DFT results

At the DFT-HSE06 level, Ga_Hf near the a-HfO₂/a-InGa₃Zn₂O₈ interface (a-HfO₂ side, 0.5 Å from interface 1, site with 6 O nearest neighbors) (remark: one site in one model; not converged with the cell's size; this method missed its lab check) shows a vertical charge transition level above the VBM of amorphous InGa₃Zn₂O₈ (charge 0 → -1) of 2.79 eV, an energy gained by relaxing the defect in charge state -1 from the geometry of charge state 0 of 1.57 eV and an offset ΔQ of the potential energy minima in the configuration coordinate diagram, 0/-1 of 6.1 amu^½ Å.
According to DFT-HSE06, N_O near the a-Al₂O₃/a-InGa₃Zn₂O₈ interface (layer: amorphous InGa₃Zn₂O₈, distance from interface 1: 0.2 Å, bonded atoms: 1 Al + 1 Ga + 1 Zn) (remark: one site in one model; a nearby site is lower; a lower state of another sort isn't counted; includes a wider rearrangement of the stack; not converged with the cell's size; this method missed its lab check; includes rebonding) has a vertical charge transition level above the VBM of amorphous InGa₃Zn₂O₈ (charge +4 → +3) of 3.04 eV, an energy gained by relaxing the defect in charge state +3 from the geometry of charge state +4 of 1.63 eV and an offset ΔQ of the potential energy minima in the configuration coordinate diagram, +4/+3 of 8.5 amu^½ Å.